Simulation summary

ruthenium (P6_3/mmc), cleavage along a (0001) plane doped with Co at Ru sites, Γ_Co = 15.79 nm⁻² (1 per primitive 2D cell), cell charge q = 0, cleaved between atomic planes spaced by 2.13 Å / r²SCAN+rVV10 on r²SCAN geometries (remark: the same calculation in r2SCAN missed its lab check) / segregation energy per Co atom from the bulk to the relaxed fracture surface (negative for an embrittler): -0.37 eV / relative change in relaxed cleavage energy compared with the pristine crystal: -14.5 %